{"formula": "amorphous SiO2 with 4.1 OH per nm²", "case": "reaction Ru(dmbd)(CO)3 → Ru(dmbd)(CO)2* + CO (Ru(dmbd)(CO)3 = tricarbonyl(2,3-dimethylbutadiene)ruthenium) at a full inhibitor layer of butylphosphonic acid (bound by BuPO3H2 + OH* → PC4H10O3* + H2O; 3.4 per nm²), 1.45 nm² cell, gas at 10 Pa", "xc": "transition-state theory on rev-vdW-DF2//r2SCAN+rVV10", "remark": "not checked against measurements; from a constrained structure, not a true saddle; one patch of a glass that a learned potential made; the slab has a lower form; with estimated vibrations", "log10 of the first-order rate constant for reaction of the adsorbed species, in s⁻¹, at 250 °C": -38.1}